First-principles data

LiCmSiO₄ (P2₁/c) was studied in r2SCAN, where its absolute local spin moment on curium including SOC equals 6.23 μB. Within r2SCAN, GdPa₂O₆ (Immm) is found to have a Gd-site μ_spin magnitude (incl. SOC) of 6.84 μB, a Pa-site μ_spin magnitude (incl. SOC) of 0.26 μB and a total spin moment (SOC included) of 6.28 μB per formula unit. Within r2SCAN+U, Ca₂BiCrO₆ (Cmc2₁) is found to have a Cr-site μ_spin magnitude (incl. SOC) of 0.80 μB and a total spin moment (SOC included) of 1.00 μB per formula unit. K₂La₂IrO₇ (R3̄c) was studied in r2SCAN, where its Ir-site μ_spin magnitude (incl. SOC) equals 1.10 μB. Within r2SCAN, CoNiIr₂ (I4̄m2) is found to have a Co-site μ_spin magnitude (incl. SOC) of 1.88 μB and an Ir-site μ_spin magnitude (incl. SOC) of 0.09 μB. TlPu(CO3)2 (C2/c) was studied in r2SCAN, where its Pu-site μ_spin magnitude (incl. SOC) equals 4.29 μB. MoMnIr₆ (P4/mmm) was studied in r2SCAN, where its Mo-site μ_spin magnitude (incl. SOC) equals 0.19 μB, its Mn-site μ_spin magnitude (incl. SOC) equals 3.70 μB and its total spin moment (SOC included) equals 3.68 μB per formula unit. Within r2SCAN+rVV10, TlAuNpTe₃ (P2₁/m) is found to have a Np-site μ_spin magnitude (incl. SOC) of 3.26 μB and a total spin moment (SOC included) of 3.06 μB per formula unit. USF (P4/nmm) was studied in r2SCAN, where its U-site μ_spin magnitude (incl. SOC) equals 2.40 μB and its total spin moment (SOC included) equals 2.84 μB per formula unit. Within r2SCAN+U, KLiWF₆ (C2/c) is found to have a W-site μ_spin magnitude (incl. SOC) of 0.91 μB and a total spin moment (SOC included) of 1.95 μB per formula unit. MnAu2Zn3 (Cmmm) was studied in r2SCAN, where its Mn-site μ_spin magnitude (incl. SOC) equals 3.94 μB. C16H20Br6N6O2Re (P-1) was studied in r2SCAN+rVV10, where its Re-site μ_spin magnitude (incl. SOC) equals 1.92 μB and its total spin moment (SOC included) equals 2.94 μB per formula unit. Within r2SCAN, ZnCrSnSe4 (Imma) is found to have a Cr-site μ_spin magnitude (incl. SOC) of 3.08 μB and a total spin moment (SOC included) of 2.95 μB per formula unit. MgTiI₄ (P2/m) was studied in r2SCAN+U+rVV10, where its Ti-site μ_spin magnitude (incl. SOC) equals 1.69 μB. Within r2SCAN+U, RbFeIrO6 (C2) is found to have a Fe-site μ_spin magnitude (incl. SOC) of 3.19 μB, an Ir-site μ_spin magnitude (incl. SOC) of 0.57 μB and a total spin moment (SOC included) of 2.09 μB per formula unit. GdZnSn₂ (P4/nmm) was studied in r2SCAN, where its Gd-site μ_spin magnitude (incl. SOC) equals 7.12 μB. Within r2SCAN+rVV10, LiTlReCl6 (P-31c) is found to have a Re-site μ_spin magnitude (incl. SOC) of 1.77 μB. Cs3Mo2I9 (P63/mmc) was studied in r2SCAN+U+rVV10, where its Mo-site μ_spin magnitude (incl. SOC) equals 2.48 μB. Within r2SCAN+U, KPuI₄ (Cmc2₁) is found to have a Pu-site μ_spin magnitude (incl. SOC) of 4.74 μB. HfTi₄Ir (C2/m) was studied in r2SCAN, where its Ti-site μ_spin magnitude (incl. SOC) equals 0.28 μB. Co3Ni2Ir3 (C2/m) was studied in r2SCAN, where its Co-site μ_spin magnitude (incl. SOC) equals 2.01 μB, its Ni-site μ_spin magnitude (incl. SOC) equals 0.86 μB, its Ir-site μ_spin magnitude (incl. SOC) equals 0.60 μB and its total spin moment (SOC included) equals 9.10 μB per formula unit. Within r2SCAN, TaVC2 (R-3m) is found to have a V-site μ_spin magnitude (incl. SOC) of 0.55 μB. Within r2SCAN+U, Ca₂NpO₅ (C2/c) is found to have a Np-site μ_spin magnitude (incl. SOC) of 0.92 μB. Hf₂Fe₂Zn (Immm) was studied in r2SCAN, where its Fe-site μ_spin magnitude (incl. SOC) equals 1.88 μB.